Computed values

Calculations on SnPbSeTe (11$\bar{2}$0) (R3m) (4.4 Å film) with r²SCAN yield a surface formation energy of 0.18 J m⁻².